compound	space group	functional	Debye temperature from elastic constants [K]
HgPbTe2	P4/mmm	PBEsol	143.5
rhombohedral CrInO3	R-3	PBEsol	517.9
monoclinic Ir7Rh3	C2/m	PBEsol	460.2
Ba4TeI4	C2/m	r2SCAN	122.4
Hf5NbRu6	Immm	PBEsol	349.2
tetragonal As4GeMgSiZn	I-4	MACE-MPA-0+D3(BJ) (machine-learned potential)	271.7
tetragonal N4Ta3Ti4V	I4mm	SevenNet-0 (machine-learned potential)	423.1
monoclinic Cu3Ga2Y2	C2/m	PBEsol	317.6
orthorhombic Pd3PtSi4Zr2	C222	MACE-MPA-0 (machine-learned potential)	352.6
monoclinic K4Pd2Se3Te	Cm	HSE06	170.5
orthorhombic BiCoCuIn	Pmn21	r2SCAN	249.6
rhombohedral AlPt2Y	R-3m	PBEsol	247.8
orthorhombic GaRh3	Pmmn	PBEsol	361.3
rhombohedral N8NbTa3Zn2	R-3m	PBEsol	533.8
monoclinic Ba2CaS4Sr	P2/m	PET-MAD-S 1.6 (machine-learned potential)	311.6
monoclinic Br2ClCs2IPt	Pm	HSE06	101.0